Calculated properties

When the gas-phase oxidative addition MoHCp(CO)2 + NH3 → MoH2(NH2)Cp(CO)2 is calculated with PW6B95-D3(BJ)//ωB97X-D3(BJ) (remark: the same calculation in ωB97M-V missed its lab check on transition metals' reaction enthalpies; a species has a lower, rearranged form), the ΔH$_{rxn}$ at 298 K is -6.0 kJ/mol.
When the gas-phase reaction W(NEt2)6 → WH(NEt2)5 + EtN=CHMe is calculated with PBE0-D3(BJ) (remark: not checked against measurements), the enthalpy of reaction at 298 K is 99.1 kJ/mol and the ΔrS(298 K, 1 bar) is 239 J/(mol K).